Computed values

[PBEsol] SiO2 (amorphous, surface OH: 4.1 nm⁻²), band of the C-C stretch of CH3 bonded to C (mixed with the N-C stretch of CH2 bonded to C and N; the lower in wavenumber of 2 such; one mode per cell) at the reacting site after the step (O)2Hf(NEtMe)2* + H2O → (O)2Hf(NEtMe)(OH)* + HNEtMe (earlier: Hf(NEtMe)4 binds at O-H and loses NEtMe as HNEtMe, then the grafted group loses NEtMe as HNEtMe to another O-H), 1.5 nm² surface cell (remark: not checked against measurements; one small patch, and a learned potential made the glass; the product may have lower forms): out-of-plane IR intensity per cell = 7.1 km/mol
[r2SCAN+rVV10] Si(110) slab with H atoms on the remaining surface sites, band of the antisymmetric C-H stretch of CH3 bonded to Ge (2 modes per cell) at the reacting site before the step CH3* + H* → CH4(g) (at two bonded surface atoms (Ge-CH3 and Ge-H)), 1.3 nm² surface cell (remark: not checked against measurements): out-of-plane IR intensity per cell = 0.4 km/mol
[rev-vdW-DF2] InGaZnO4 (amorphous, surface OH: 6.9 nm⁻²), band of the O-H stretch of hydrogen-bonded OH bonded to Hf and In (one mode per cell) at the reacting site before the step O-HfCl3* + H2O → O-HfCl2(OH)* + HCl (earlier: HfCl4 binds at O-H and loses Cl as HCl), 1.2 nm² surface cell (remark: not checked against measurements; one small patch, and a learned potential made the glass; other bonds also changed, which the equation doesn't show): out-of-plane IR intensity per cell = 370 km/mol
[PBEsol] TiN(111) with the next N layer sites fully taken by O and one third of the O capped with H, band of the antisymmetric Ti-O stretch of O bonded to Mo and three Ti (one mode per cell) at the reacting site after the step O-H* + MoO2Cl2 → O-MoO2Cl* + HCl, 0.9 nm² surface cell (remark: not checked against measurements; an idealized termination; the product may have lower forms): out-of-plane IR intensity per cell = 0.6 km/mol
[PBEsol] β-Si3N4(0001) with 6.0 NH2 and 6.0 NH per nm², band of the symmetric N-H stretch of weakly hydrogen-bonded NH2 bonded to Si (2 modes per cell) at the reacting site after the step Ru(dmbd)(CO)3 → Ru(dmbd)(CO)2* + CO (dmbd = 2,3-dimethylbutadiene), 1.5 nm² cell (remark: not checked against measurements; the product may have lower forms): out-of-plane IR intensity per cell = 13 km/mol
[rev-vdW-DF2] bare Ir(111) surface, band of the bend of CH bonded to two C and Ir (mixed with the skeletal bend at CH bonded to two C and Ir; the 6th highest in wavenumber of 6 such; one mode per cell) at the reacting site after the step Pt(MeCp)Me3 → Pt(MeCp)Me2* + Me*, 1.0 nm² surface cell (remark: not checked against measurements; other bonds also changed, which the equation doesn't show; the product may have lower forms): out-of-plane IR intensity per cell = 1.6 km/mol
[PBEsol] hydroxyl-terminated hexagonal La2O3(0001) with a surface OH density of 10.0 nm⁻², band of the bend of OH bonded to two La (mixed with the bend of OH bonded to three La; one mode per cell) at the reacting site after the step O-H* + HfCl4 → O-HfCl3* + HCl, 1.2 nm² surface cell (remark: not checked against measurements; one of several forms of this termination; the product may have lower forms; less sure, as it couples to atoms that were held; rough, from few k-points): IR band intensity per simulation cell (sum over both field directions parallel to the surface) = 57 km/mol
[PBEsol] hydroxylated monoclinic HfO2(-111) slab carrying 2.3 bridging and 2.3 terminal OH groups per square nanometer, band of the bend of OH bonded to two Hf (the 2nd highest in wavenumber of 5 such; one mode per cell) at the reacting site before the step O-H* + RuCp2 → O-Ru(C5H5)* + CpH, 1.3 nm² surface cell (remark: not checked against measurements): out-of-plane IR intensity per cell = 25 km/mol